Computed values

Task: estimate the r²SCAN result for Ta3Sb5O16 in No. 1.
Answer: density 7.07 g/cm^3, energy relative to the most stable decomposition products 55 meV per atom and atomization energy per atom 5.52 eV atom⁻¹

Q: What does r2SCAN+rVV10 give for Ca4MgSe5 in No. 87?
A: The density is 3.89 g/cm^3, the energy relative to the most stable decomposition products is 24 meV per atom and the atomization energy per atom is 4.56 eV atom⁻¹.